{"formula": "ferroelectric o-phase (Pca21) Hf0.5Zr0.5O2 (001) layer between two grounded O-terminated RuO2 (100) contacts", "case": "8 cation planes thick, ordered alloy, rutile RuO2 strained to fit the film, abrupt single-domain model, polarization counted from cubic fluorite, with 1/2 O removed and 1/2 N added for each outermost cation at its top interface, polarized away from the top interface", "xc": "RPBE on r2SCAN+rVV10 geometries", "remark": "not checked against measurements; an electrode reconstructed; an energy is sensitive to spin; the reference film became distorted at an interface; includes any change in the interface's reconstruction", "energy change from the stoichiometric interface (relative to O2 and N2 at 0 K, uncorrected) [eV per O replaced]": 2.47}